Simulation summary

Task: estimate the r2SCAN + spin-orbit coupling result for Ag₂CdSnSe₂S₂ in C2.
Answer: valence spin splitting 0.00 meV, valence spin splitting coefficient α 0.21 eV Å, conduction spin splitting 0.00 meV and conduction spin splitting coefficient α 0.28 eV Å

Task: estimate the r2SCAN + spin-orbit coupling result for La3Ta2N5S2 in I4/mmm.
Answer: valence spin splitting 0.00 meV, valence spin splitting coefficient α 0.00 eV Å, conduction spin splitting 0.00 meV and conduction spin splitting coefficient α 0.00 eV Å